Calculated properties

Task: estimate the r²SCAN+U result for tetragonal NbNiLiO₄ (P4₃22, No. 95).
Answer: elastic shear modulus 59 GPa and elastic modulus (E) 153 GPa

Task: estimate the DFT-r2SCAN result for cubic CuNi₃N (Pm3̄m, No. 221).
Answer: magnetic moment per atom 0.20 μB/atom

Task: estimate the DFT-HSE06 result for AgMg2GaS4 (I-42m).
Answer: a-axis lattice thermal conductivity at room temperature (BTE, HSE06) 3.87 W/m·K, BTE-calculated LTC along the b axis at room temperature using HSE06 3.87 W/m·K, c-axis lattice thermal conductivity at room temperature from the Boltzmann transport equation with HSE06 3.45 W/m·K, Λ50 at room temperature (phonon BTE, HSE06) 60.4 nm, isotopically pure mean κL at room temperature (HSE06, BTE) 3.77 W/m·K and Γ_4ph/Γ_total of heat-carrying modes (300 K, BTE, HSE06) 19.1 %

Task: estimate the DFT-r2SCAN result for alpha-W₂La₂O₉.
Answer: magnetic moment per atom 0.00 μB/atom

Q: What does strained cells' stresses (r²SCAN+rVV10) give for tetragonal InTlSe₂ (I4/mcm, No. 140)?
A: The P-wave modulus (AMSET input) is 54 GPa.

Q: What does DFT-r2SCAN give for Ba2TaNb4O9 (P4/mmm)?
A: The mass density is 7.54 g/cm^3, the energy relative to competing phases is -8 meV atom⁻¹, the cohesive energy is 6.80 eV atom⁻¹ and the total density of states (TDOS) at EF is 0.14 per eV per atom.

Task: estimate the DFT-r2SCAN result for tetragonal Cu₂SrO₂ (I4₁/amd, No. 141).
Answer: EPC constant λ at an n-type doping level of 0.05 electrons/atom (r2SCAN) 1.25, Allen-Dynes logarithmic average frequency ωln for n-type doping of 0.05 carriers per atom, calculated with r2SCAN 5.7 meV, superconducting Tc from an anisotropic r2SCAN calculation with 0.05 extra electrons/atom 6.4 K and SC transition temperature (r2SCAN, electron-doped, 0.05 e⁻/atom) 5.9 K

Task: estimate the DFT-r2SCAN result for cubic GaNi₆Si (Fm3̄m, No. 225).
Answer: elastic shear modulus 108 GPa and elastic modulus (E) 279 GPa

Q: What does r²SCAN+rVV10 give for the (110) surface of cubic ZnOsSc₂ (Fm3̄m, No. 225)?
A: The specific surface energy is 1.92 J/m2.

Q: What does DFT-PBEsol give for CeTh3O8 (R-3m) (temperature: 300, grain: 20)?
A: The lattice thermal conductivity κl parallel to c at room temperature from Boltzmann transport calculations with the PBEsol functional is 10.21 W/m·K.

Task: estimate the DFT-HSE06 result for orthorhombic Al₂Te₂Se (Imm2, No. 44).
Answer: computed minimum direct band gap 2.70 eV

Task: estimate the strained cells' stresses (r²SCAN+rVV10) result for Si2BP (I-42d) (temperature: 900, bands: hse06, carriers: electrons, doping: 19).
Answer: P-wave modulus (AMSET input) 268 GPa